Calculated properties

Ge<sub>2</sub>Si<sub>3</sub>(110) surface [C2/c], 9.4 Å film, hydrogen-capped
functional: HSE06 hybrid DFT
calculated E<sub>gap</sub>: 1.97 eV

rock-salt SnSe [Fm-3m], Nb substituting for Sn, 25% Nb
functional: DFT-LDA
remark: doubtful: the moment doesn't fit the electron count, so bands are partly filled on this k-mesh
net magnetic moment of the simulation cell (spin only): 2.789 μ_B
largest local magnetic moment (spin contribution): 2.410 μ_B

Mg2Y3In [P4/mmm]
functional: r2SCAN meta-GGA
D(E) averaged from about 0.2 eV below to about 0.2 eV above E<sub>F</sub>: 0.883 states/eV per atom

alpha-Na<sub>2</sub>UO<sub>4</sub>(100) surface, 11.4 Å film
functional: HSE06 hybrid DFT
average nearest-neighbor distance: 2.096 Å
film thickness (nucleus to nucleus): 10.68 Å
shortest interatomic distance: 1.863 Å

MgZn2HgSTe3 [Pm]
functional: HSE06 hybrid DFT
volume: 29.1 A^3/atom

Ti<sub>3</sub>MoCo<sub>2</sub>Ge<sub>3</sub> [Amm2]
functional: HSE06 hybrid DFT
remark: doubtful: it includes the strain energy of another functional's geometry
enthalpy of formation: -0.47 eV/atom

monoclinic Hg4Zn4SeSTe6 [#8]
functional: HSE06 hybrid DFT
remark: doubtful: it includes the strain energy of another functional's geometry
ΔH<sub>mix</sub> relative to Zn<sub>2</sub>Hg<sub>2</sub>SeTe<sub>3</sub> (P3m1) and Zn<sub>2</sub>Hg<sub>2</sub>STe<sub>3</sub> (P3m1): -0.224 meV/atom

K<sub>2</sub>NaLiTe<sub>2</sub> [P-4m2]
functional: GGA-PBEsol
volume: 31.9 A^3/atom